Computed values

1. HfAl (Fm-3m): r²SCAN net magnetic moment μ 0.00 Bohr magnetons per atom
2. wurtzite CdTe (P63mc): r2SCAN+rVV10 net magnetic moment μ 0.00 Bohr magnetons per atom
3. Bi7CrSi8O28 (P1): r²SCAN (remark: the magnetic order is undecided) net magnetic moment μ 0.07 Bohr magnetons per atom
4. Sc5Co4Ag (P4/mmm): r2SCAN+rVV10 net magnetic moment μ 0.00 Bohr magnetons per atom
5. ZrOTe (P4/nmm): HSE06 net magnetic moment μ 0.00 Bohr magnetons per atom
6. Sr15Ni16VO48 (P1): r2SCAN+U (remark: the magnetic order is undecided) net magnetic moment μ 0.04 Bohr magnetons per atom
7. SnPO3F (P21/c): r2SCAN+rVV10 net magnetic moment μ 0.00 Bohr magnetons per atom
8. Ag3SbO4 (P-43n): r²SCAN net magnetic moment μ 0.00 Bohr magnetons per atom
9. MgB4 (magnesium tetraboride) (Pnma): r2SCAN+rVV10 net magnetic moment μ 0.00 Bohr magnetons per atom
10. Rh6In5Ga (Cmmm): r²SCAN net magnetic moment μ 0.00 Bohr magnetons per atom
11. AgCuAl2S4 (I-4): HSE06 net magnetic moment μ 0.00 Bohr magnetons per atom
12. Mg2SCl2 (P-3m1): r²SCAN net magnetic moment μ 0.00 Bohr magnetons per atom
13. AgAu5Ge (P4/mmm): r²SCAN net magnetic moment μ 0.00 Bohr magnetons per atom
14. Zr6P2O (C2/m): r²SCAN net magnetic moment μ 0.00 Bohr magnetons per atom
15. La3GaTe2 (Fddd): r2SCAN+rVV10 net magnetic moment μ 0.00 Bohr magnetons per atom
16. Mg2ZnS3 (Cc): r²SCAN net magnetic moment μ 0.00 Bohr magnetons per atom